DFT results

With RPBE, we obtain for the Σ99 (771)[1-10] symmetric tilt grain boundary in fcc Cu (tensile loading along the GB normal, 0 K, lateral cell constrained, 66 sites, minimum in-plane width 2.5 Å, GBs 12 Å apart) (remark: not checked against measurements; a lower structure of the boundary exists; the boundary gave way in part first, so it may depend much on the loading steps; too small to tell from the scatter between runs) a change in the ideal tensile strength from the perfect crystal's (that being pulled the same way in its smallest cell) of -3.5 %.